1. WSTe, sheet: PBE+D3(BJ) computed minimum vertical band gap 1.674 eV